Simulation summary

Crystal; Space group; Case; Method; Remark; Result; experiment
ScAlO3; R3c; -; rigid-ion Morse (force field); -; incompressibility 212 GPa; ScAlO3 (orthorhombic perovskite, Pnma): bulk modulus = 218 GPa (298 K)
barium strontium zirconium oxide (BaSrZr2O6); No. 123; -; PBEsol; -; theoretical band gap 3.21 eV; -
ordered AlP0.25Sb0.75; No. 38; -; r²SCAN0; -; theoretical band gap 1.97 eV; -
gallium aluminum oxide (GaAlO3); No. 160; (11-20) facet, film 10.8 angstroms in thickness; HSE06@PBE; -; ionization potential 8.11 eV; -
Pt-Ag-Cu compound PtAgCu2; No. 25; (110) facet, film 4.4 angstroms in thickness; WC; doubtful; DOS near E_F (about ±0.2 eV) 0.473 states/eV per atom; -
tin tungsten oxide (SnW3O8); No. 71; -; r²SCAN; -; mean interatomic distance between tungsten and its 6 nearest neighbouring atoms 2.018 angstrom; -
GaAl2Sb2As(100); No. 44; film 8.6 angstroms in thickness; PBE; -; surface energy σ 0.52 J/m2; -
Ga2Al2PAs3; P3m1; neutral As-on-Al antisite (next to 1 As and 3 P), 32-atom cell, from the pure elements; MACE-MPA-0 (machine-learned potential); -; formation energy E_f 2.08 eV; -